We ran r²SCAN+rVV10 on RbIn₃As₂Te₂ (space group I4̄m2, #119) and found that its theoretical density is 5.31 g/cm^3 and its cohesive energy (E_coh) is 3.09 eV/atom.